Crystal, System, Theory, Remark, High-temperature end of the ALD window for a scan from 50 to 400 °C [°C]
Ir-on-Ir(211) thermal ALD (Ir(hfac)(CO)2 → O2 → H2), "doses: 10 Pa for 2 s then 100 Pa for 10 s then 100 Pa for 10 s, with 5 s purges, hfac: hexafluoroacetylacetonate", a mean-field microkinetic model on optB88-vdW//rev-vdW-DF2 (worse than guessing on published processes), "this model missed its lab check; every site acts as a step edge in the model; the precursor already loosens a ligand as it lands; the model has no sink for the precursor's carbon, so any that stays limits growth; no sign that the precursor is stable; near this end, the outcome rests on a by-product's vapour pressure, which is very unsure", 400